{"compound": "InAl3As4", "space_group": "P-43m, cubic", "system": "Na incorporated on the Al sublattice (Na_Al), chemically ordered alloy", "method": "DD-RSH-CAM", "remark": "this charge state isn't settled", "shortest Na–Al bond length, q = +4 [Å]": 2.70, "off-centre displacement of the Na atom at charge +4 [Å]": 2.51, "shortest Na–As bond length, q = +1 [Å]": 2.79, "off-centre displacement of the Na atom at charge +1 [Å]": 0.08}